First-principles data

According to r2SCAN meta-GGA, Cu$_3$PuSe$_3$ (space group No. 148) has a mean Cu Bader volume of 14.0 Å³, a mean Pu Bader volume of 20.8 Å³ and a mean Se Bader volume of 26.6 Å³. According to r2SCAN+rVV10, Rb$_2$CdCl$_3$F (space group No. 71) has a mean Rb Bader volume of 27.6 Å³, a mean Cd Bader volume of 14.8 Å³, a mean Cl Bader volume of 33.1 Å³ and a mean F Bader volume of 16.8 Å³. At the r2SCAN meta-GGA level, CaScIn2 (space group P4/mmm) shows a mean Sc Bader volume of 15.1 Å³, a mean Ca Bader volume of 14.2 Å³ and a mean In Bader volume of 34.8 Å³. At the r2SCAN meta-GGA level, SrLuCuSe$_3$ (space group No. 63) shows a mean Sr Bader volume of 19.3 Å³, a mean Lu Bader volume of 14.2 Å³, a mean Cu Bader volume of 14.2 Å³ and a mean Se Bader volume of 31.6 Å³. According to r2SCAN meta-GGA, Ce2Ni2In (space group P4/mbm) has a mean Ce Bader volume of 20.4 Å³, a mean Ni Bader volume of 17.9 Å³ and a mean In Bader volume of 25.0 Å³. According to r2SCAN meta-GGA, ZrNbPt$_4$ (space group No. 12) has a mean Zr Bader volume of 12.0 Å³, a mean Nb Bader volume of 12.0 Å³ and a mean Pt Bader volume of 19.3 Å³. At the r2SCAN+rVV10 level, CsLi$_3$Sn$_4$Br$_{12}$ (space group No. 204) shows a mean Cs Bader volume of 39.2 Å³, a mean Li Bader volume of 4.7 Å³, a mean Sn Bader volume of 23.0 Å³ and a mean Br Bader volume of 40.9 Å³. At the r2SCAN meta-GGA level, Mg13Rh (space group C2/m) shows a mean Mg Bader volume of 15.9 Å³ and a mean Rh Bader volume of 82.0 Å³.